DFT results

When WO(C6H6) on W(110) is calculated with rev-vdW-DF2 (remark: this method missed its lab check; an adsorbate's ring lies on the surface, and has nearly left its metal), the E_form using solid W and CH4, H2O and H2 gases as references is 3.26 eV.
When the product complex of the gas-phase ligand exchange RuHCl3 + BH3 → RuH2Cl2 + BH2Cl (singlet) is calculated with ωB97M-V//ωB97X-D3(BJ) (remark: not checked against measurements; a ground state's spin is unsure), the enthalpy relative to the separated reactants at 298 K is -144.1 kJ mol⁻¹.